DFT (LDA) predicts that the (0001) surface of β-Si3N4 (space group P63/m) (4.3 Å film) has an ionization potential of 6.05 eV.
PET-OMat-S (machine-learned potential) predicts that RuRh5 (space group C2/m) has a shear modulus (VRH average) of 150.5 GPa and a Hill Young's modulus E_H of 376.7 GPa.
DFT (LDA) predicts that Mg2CdPbF8 (space group I4/mmm) has an E_form of -3.11 eV/atom.
DFT (LDA) predicts that a Cl-for-Se substitution (Cl_Se) (next to 3 Sn) in SnPtSe4 (space group P-3m1) (sublattice concentration 1/16) (remark: doubtful: it includes the strain energy of another functional's geometry) has a substitution energy E_sub of -0.85 eV.
DFT (LDA) gives a sheet of SnO (space group Pmn21) (3 monolayers) a CBM depth below vacuum of 3.52 eV. Measurements on SnO (P4/nmm) find an electron affinity of 3.8 eV (printed film about 4 nm thick, UPS).
DFT (r2SCAN) predicts that Si7Ge (space group P-43m) has a largest normal-mode wavenumber at the simulation cell's Brillouin-zone center of 506.7 cm-1 and a ΔE_mix vs. Fd-3m Si and Fd-3m Ge of 6.407 meV per atom.
WC predicts that a (11-20) slab of MnBi (space group P63/mmc) (film thickness 6.3 Å) has a work function φ of 4.06 eV.
MACE-MPA-0 (machine-learned potential) gives MnFe2Co2Ni7 (space group P2/m) a bulk modulus B_0 of 193 GPa.